When the In2Al3P3Sb2 (11-20) surface (R3m) (slab thickness = 8.3 Å) is calculated with HLE16, the theoretical smallest direct gap is 1.718 eV.
When the (100) surface of BaSrZr2O6 (I-42m) (11.6 Å film) is calculated with GGA-PBEsol, the theoretical smallest direct gap is 3.609 eV.
We ran TPSS on the MgS2 (110) surface (Pa-3) (slab thickness = 8.6 Å) and found that its theoretical smallest direct gap is 2.225 eV.
We ran GGA-PBEsol on the (010) surface of Bi3InSe6 (P21/m) (4.1 Å film) and found that its theoretical smallest direct gap is 1.229 eV.
When the Bi3SbSe6 (010) surface (P21/m) (slab thickness = 8.2 Å) is calculated with HSE12s, the theoretical smallest direct gap is 1.917 eV.
We ran HSE on a two-dimensional crystal of Sn2Pt2SSe7 (Cm) (1 layer thick) and found that its theoretical smallest direct gap is 1.766 eV and its hole mass (harmonic mean over directions) is 0.439 m_e.
When the Cs2CaI4 (100) surface (I4/mmm) (slab thickness = 15.1 Å) is calculated with r²SCAN, the theoretical smallest direct gap is 4.303 eV.
When the (100) surface of Ga2Al3Sb5 (I-4m2) (8.7 Å film) is calculated with GGA-PBEsol, the theoretical smallest direct gap is 0.766 eV.
We ran HSE on the (110) surface of LaRu2AlO6 (Pmn21) (8.9 Å film) (remark: doubtful: the cell may not be fully relaxed) and found that its theoretical smallest direct gap is 0.602 eV.
When Tl3OAt (P63/mmc) is calculated with HSE, the theoretical smallest direct gap is 1.785 eV and the hole mass (harmonic mean over directions) is 0.379 m_e.
When the K2HgCl4 (010) surface (C2/m) (slab thickness = 4.2 Å) is calculated with r²SCAN, the theoretical smallest direct gap is 3.882 eV.
We ran HSEsol on the RbAg2Cl3 (100) surface (Immm) (slab thickness = 8.5 Å) and found that its theoretical smallest direct gap is 3.796 eV.